DFT results

At the r2SCAN level, Cs3Rb3Bi2 in P3m1 shows an elastic tensor component C33 of 20.10 GPa, an elastic tensor component C44 of 3.44 GPa, a ν_VRH of 0.286, a polycrystalline longitudinal sound velocity of 1.974 km s⁻¹, a transverse elastic wave velocity in the polycrystal of 1.081 km s⁻¹ and a θ_D from elastic constants of 94.25 K.

According to PBEsol, a substitutional Ni impurity at the Co site (Ni_Co) (site 5 of 10) in Co₅Cu₂ in P3m1 (10% Ni-doped) has a lattice constant a of 2.464 Å, a length of lattice vector c of 28.39 Å, an average bond length at the dopant site (12 nearest neighbors) of 2.462 Å and a relative change in volume per atom of 0.077 %.

According to optB88-vdW, V substituting for In in Ni3In in P63/mmc (25% V) has a net spin magnetic moment per cell of 0.001 Bohr magnetons and a largest on-site spin moment of 0.001 Bohr magnetons.

At the LDA level, a (110) film of Ir2CoZn (about 8 Å thick, with Ru for the outermost Co) shows a D(E) averaged from about 0.2 eV below to about 0.2 eV above E_F of 1.323 states/eV per atom, a spin polarisation near the Fermi level of -9.17 % and a largest on-site spin moment of 0.840 Bohr magnetons.

At the HSEsol level, Co substituting for Ni in MgNi2 in Fd-3m (1 in 16) (remark: doubtful) shows a net spin magnetic moment per cell of 9.743 Bohr magnetons.

According to OFR2, a neutral Hf-on-Ru antisite (9-fold site) in Hf3Ru4Fe in P4/mmm (32-atom cell) has a D(E) averaged from about 0.4 eV below to about 0.4 eV above E_F of 0.424 states/eV per atom, a spin polarisation near the Fermi level of -8.75 %, a net spin magnetic moment per cell of 14 Bohr magnetons and a largest on-site spin moment of 2.904 Bohr magnetons.

According to vdW-DF2, a two-dimensional (2D) nanosheet of AsS₆Sb₃ in Pmc2₁ (number of layers: 2) (remark: doubtful) has an IP of 6.16 eV.

At the WC level, a neutral vacancy on the Nb sublattice (V_Nb) in HfNbO₄ in P4̄2₁m (24-atom supercell, elemental reference states) (remark: doubtful: it includes the strain energy of another functional's geometry) shows an energy of formation of 4.46 eV.

According to PBEsol, Tl₃Yb in Pm3̄m (remark: doubtful: two programs disagree under PBEsol) has a D(E) averaged from about 0.2 eV below to about 0.2 eV above E_F of 0.519 states/eV per atom and a mean Fermi velocity ⟨v_F⟩ of 9.498 10⁵ m/s.

According to PBEsol, Cu₂NiSr in R3m (remark: without LO-TO splitting) has a highest Γ-point phonon frequency of 262 cm^-1.

According to PBEsol, the (001) facet of AsLaP in P2₁/c (d_slab = 10.1 Å) has an E_surf of 1.07 J/m^2.

According to r2SCAN, a substitutional Fe impurity at the Cr site (Fe_Cr) in Cr₄KO₈ in I4/m (25% Fe-doped) (remark: doubtful: the run may have ended in a false, metastable or unconverged electronic or spin state) has an average bond length at the dopant site (6 nearest neighbors) of 1.889 Å and a relative change in volume per atom of -1.503 %.

According to HSE06, a substitutional S impurity at the O site (S_O) in BaCu₂O₄ in I4₁/a (1 out of 16) has a calculated widest DOS gap near the Fermi level E_F of 1.646 eV and a calculated gap between the highest occupied and lowest unoccupied levels of 1.646 eV.

At the PBEsol level, Mn₆MoTi₅ in Immm shows a lattice constant a of 4.163 Å, a length of lattice vector b of 5.876 Å, a length of lattice vector c of 12.45 Å, a crystal density of 7.248 g/cc, a mean nearest-neighbour distance of 2.531 Å and a shortest interatomic distance of 2.517 Å.

According to rVV10, ordered Hf₀.₇₅Ti₀.₂₅Bi in Pmmn has a D(E) averaged from about 0.4 eV below to about 0.4 eV above E_F of 0.878 states/eV per atom.

At the rev-vdW-DF2 level, a (100) film of CaNiCN (about 9 Å thick (on the ordered crystal's own axes), with Pb for the outermost Ca) shows an electron work function of 3.83 eV.

According to HSE06, a two-dimensional (2D) nanosheet of GeO₆Pd₂ has an EA of 5.93 eV.

According to rev-vdW-DF2, a two-dimensional (2D) nanosheet of I₆Li₂Pd in P3̄1m (1-layer) has an energy of cleavage of 0.19 J/m^2.

At the PBEsol+SOC level, Al₂Ca₃Ir₆Nb₃Zn in F222 shows a formation enthalpy of -0.49 eV atom⁻¹.

According to SCAN, Sr substituting for Sc in Sc4C3 in I-43d (1 in 16) (remark: doubtful: it includes the strain energy of another functional's geometry) has a substitution energy E_sub of 3.64 eV.

At the r2SCAN level, In₃P₂Sb in Cm shows a formation enthalpy of -0.28 eV atom⁻¹.

According to PBEsol+DMFT, CrS₃Sc in R3̄ has a largest lasting magnetic moment of any d shell in the paramagnetic regime of 3.088 Bohr magnetons and a maximum short-time (τ = 0) d-shell moment of 3.302 Bohr magnetons.

At the HISS level, the (101) facet of Ge₂MnZr in P4/nmm (d_slab = 10.4 Å) shows an electron work function of 4.79 eV.

According to LDA, SnGe in Cm has a D(E) averaged from about 0.4 eV below to about 0.4 eV above E_F of 0.112 states/eV per atom.